Calculated properties

1. BeAg₂SiS₄ in No. 121: DFT (PBEsol) shear modulus (Hill average) 27.98 GPa, Young's modulus (Hill average) 74.97 GPa, elastic constant C11 93.14 GPa, elastic constant C12 64.43 GPa, elastic constant C13 66.88 GPa, elastic constant C33 129.2 GPa
2. HfScB₄ in No. 191, superlattice with a 1 + 1 repeat: PET-OMAD-S (machine-learned potential) shear modulus (Hill average) 196.9 GPa, Young's modulus (Hill average) 444.8 GPa, elastic constant C11 510.1 GPa, elastic constant C12 49.26 GPa, elastic constant C13 86.94 GPa, elastic constant C33 349.5 GPa